Crystal & Symmetry & Method & Remark & Calculated gap between filled and empty bands at the mesh's k-points, which can be wider than the band gap (0 if under 0.1 eV) [eV] \\
\hline
V$_5$Ni$_3$Ga$_{18}$ & #8 & PBE & - & 0.00 \\
AgMn$_3$NbO$_6$ & #167 & PBE+U & - & 1.20 \\
Y$_5$Fe$_2$Co$_3$Ge & #63 & PBE & - & 0.00 \\
Sr$_5$V$_3$Mn$_2$O$_{15}$ & #164 & r²SCAN & - & 0.00 \\
Nd$_3$Mn$_2$Sn$_7$ & #65 & PBE & 4f levels left out & 0.00 \\
Li$_2$MnInF$_7$ & #74 & PBE+U & - & 2.41 \\
TlMn$_7$O$_{12}$ & #204 & r²SCAN & - & 0.00 \\
Ta$_3$RuCo$_2$Si$_3$ & #51 & PBE & - & 0.00 \\
Gd$_3$Ag$_2$ZnGa$_8$ & #71 & PBE+U & - & 0.00 \\
YFe3NiC & P6/mmm & PBE & - & 0.00 \\
Co$_2$Ru$_2$O$_7$ & #227 & r²SCAN & - & 0.00 \\
RuCr$_2$O$_6$ & #136 & PBE+U & - & 0.00 \\
ScNi$_2$Si$_3$ & #139 & PBE & - & 0.00 \\
Y$_3$Ni$_4$Ge$_4$ & #71 & PBE & - & 0.00 \\
GdPtSi2 & Immm & PBE+U & - & 0.00 \\
Li$_3$CoNi$_4$O$_8$ & #12 & PBE+U & - & 0.00 \\
Tb2CoS4 & Fd-3m & PBE & 4f levels left out & 0.61 \\
Bi5FeTi3O15 & Cm & r²SCAN & - & 0.31 \\
ordered Rb$_{0.5}$K$_{0.5}$CoO$_2$ & #2 & r²SCAN & - & 0.44 \\
YCo$_3$Pd$_2$ & #182 & PBE & - & 0.00 \\
Mn$_3$AgO$_6$ & #9 & PBE+U & - & 0.52 \\
BaFe$_7$O$_9$ & #25 & PBE+U & - & 0.00 \\
ScV$_5$Si$_5$ & #12 & PBE & - & 0.00 \\
Li2CrOF4 & Cmcm & PBE+U & - & 0.00 \\